First-principles data

- Cu₂ZnY₂S₅ (Cm, monoclinic): WC (remark: doubtful: it includes the strain energy of another functional's geometry) ΔHf -1.13 eV per atom